{"compound": "silicon", "system": "C_Si-Cr_i, charge 0, spin 2, about Cs symmetry, nucleus: C with 3 Si at 1.91 to 1.94 Å and 1 Cr at 2.08 Å, part of the defect, 2.08 Å from the atom with the most spin", "method": "r2SCAN on HSE06 geometries", "net spin within the atom's Voronoi cell [electrons]": -0.043}
{"compound": "4H-silicon carbide", "system": "C_i, 4H polytype, charge +1, spin 1/2, about C1 symmetry, nucleus: Si with 4 C at 1.82 to 1.87 Å, 1.82 Å from the atom with the most spin", "method": "r2SCAN on HSE06 geometries", "net spin within the atom's Voronoi cell [electrons]": 0.019}
{"compound": "m-hafnia", "system": "Fe_Hf, charge +2, spin 3, about C1 symmetry, nucleus: Fe with 6 O at 1.80 to 2.21 Å, part of the defect and with the most spin", "method": "PBEsol on HSE06 geometries", "remark": "a lower, rearranged state exists; not a gapped ground state in this method", "net spin within the atom's Voronoi cell [electrons]": 3.214}